[HSE06] ScGaN₂ (P3m1), on the lattice of ScAlN2: calculated bandgap energy = 3.65 eV
[PBEsol] Co₃Ni₄Si₄ (P3m1): calculated bandgap energy = 0.00 eV
[HSE06@PBE] SnPbBr₄ (P2/m), +5.4% shear strain between [010] and [001]: calculated bandgap energy = 2.72 eV
[PBE] Na2S (P63/mmc), at 4 GPa: calculated bandgap energy = 2.02 eV